Simulation summary

Compound & Symmetry & System & Functional & Remark & Total net spin on hafnium atoms [electrons] & Total net spin on oxygen atoms [electrons] & Total net spin on silicon atoms [electrons] & Total net spin on zirconium atoms [electrons] \\
\hline
HZO & Pc & complex formed by a Si dopant on a Hf site and a Si dopant on a Hf site, polar orthorhombic phase, Hf and Zr in alternate (001) planes, charge -1, spin 1/2, about C1 symmetry & PBEsol on HSE06 geometries & this charge is never the stable one & 0.16 & 0.29 & 0.00 & 0.55 \\